Simulation summary

[r2SCAN] BaSrZrSnO6 [I-4]: mixing enthalpy with respect to I4/m Sr2ZrSnO6 and I4/m Ba2ZrSnO6 = 10.16 meV atom⁻¹